First-principles data

Formula  Symmetry  Case  Functional  Ionization potential [eV]
tetragonal ordered Mg₀.₂Hg₀.₈Te(100) surface  I4̄m2, no. 119  6.9 Å thick layer  PBE  4.9
rutile germanium oxide(100) surface  P4₂/mnm, no. 136  6.6 Å thick layer  PBEsol  8.5